When a N_O center in BaLa₂PdO₅ in P4/mbm, tetragonal (site 8k at 0.36 0.86 0.24) is calculated with DFT-HSE06, the transition level above valence band (+1/0) is 1.08 eV, the transition level below conduction band (+1/0) is 3.19 eV, the transition level above valence band (0/-1) is 1.68 eV and the transition level below conduction band (0/-1) is 2.60 eV. When Ti_Hf-Hᵢ in baddeleyite-type HfO₂ is calculated with DFT-r2SCAN, the transition level above valence band (+1/0) is 2.92 eV, the transition level above valence band (0/-2) is 3.57 eV and the transition level above valence band (-2/-3) is 4.64 eV. When a Ni_Al center in AgAlSeS in Cc, monoclinic is calculated with DFT-HSE06, the transition level above valence band (0/-1) is 0.59 eV and the transition level below conduction band (0/-1) is 2.09 eV. We ran DFT-HSE06 on interstitial H in MgGeN2 in Cm and found that its transition level above valence band (+1/-1) is 2.48 eV and its transition level below conduction band (+1/-1) is 0.28 eV. When a V_Sr center in Ba₃SrSb₂O₉ in P-1, triclinic (site 1b at 0 0 0.5) is calculated with r2SCAN with HSE06 band edges, the transition level above valence band (-1/-2) is 1.37 eV and the transition level below conduction band (-1/-2) is 3.75 eV. We ran DFT-HSE06 on a Na_Y center in NaY(PO₄)F in C2/m, monoclinic (remark: further charges may be stable) and found that its transition level above valence band (-1/-2) is 1.42 eV and its transition level below conduction band (-1/-2) is 6.10 eV. We ran DFT-HSE06 on a V_Te center in RhGeTe in Pbca, orthorhombic and found that its transition level above valence band (+2/+1) is 0.31 eV and its transition level below conduction band (+2/+1) is 0.35 eV. We ran r2SCAN with HSE06 band edges on a Hᵢ center in Sc₂S₃ in C2/m, monoclinic (remark: further charges may be stable) and found that its transition level above valence band (+1/-1) is 1.87 eV and its transition level below conduction band (+1/-1) is 0.05 eV.